Computed values

1. Se1 Si2 in Cmce, temperature: 300, grain: 20: DFT (r2SCAN) four-phonon (4ph) share of scattering among the phonons responsible for heat transport at room temperature from the Peierls–Boltzmann equation in r2SCAN 9.3 %, phonon mean free path at which the normalized cumulative κ_L reaches 0.5 (BTE with r2SCAN, T = 300 K) 49.0 nm
2. Ga1 Te2 Y3 in C2/m, temperature: 300, grain: 20: DFT (r2SCAN) four-phonon (4ph) share of scattering among the phonons responsible for heat transport at room temperature from the Peierls–Boltzmann equation in r2SCAN 10.8 %, phonon mean free path at which the normalized cumulative κ_L reaches 0.5 (BTE with r2SCAN, T = 300 K) 28.6 nm
3. europium thioaluminate in Fddd, temperature: 300: DFT (r2SCAN) four-phonon (4ph) share of scattering among the phonons responsible for heat transport at room temperature from the Peierls–Boltzmann equation in r2SCAN 6.1 %, phonon mean free path at which the normalized cumulative κ_L reaches 0.5 (BTE with r2SCAN, T = 300 K) 73.2 nm
4. Ge3 Te4 in R-3m, temperature: 300: r2SCAN+rVV10 four-phonon (4ph) share of scattering among the phonons responsible for heat transport at room temperature from the Peierls–Boltzmann equation in r2SCAN 9.8 %, phonon mean free path at which the normalized cumulative κ_L reaches 0.5 (BTE with r2SCAN, T = 300 K) 9.4 nm